According to r2SCAN meta-GGA, Sn₃Si₃C₈ (space group R3m) (at p = 4.5 GPa) has a calculated E_g of 0.00 eV.
At the r²SCAN+D3(BJ) level, C10H8N2S2 (space group P21/c) shows a calculated E_g of 2.90 eV.
At the HSEsol level, CaSrNaKI₆ (space group R3) (uniaxial strain ∥ [11-20]: +2%) shows a calculated E_g of 4.85 eV.
At the rVV10 level, A15 V3Ir (space group Pm-3n) shows a calculated E_g of 0.00 eV. In the lab, it shows a band gap of 0 eV (A15, a metal, no gap).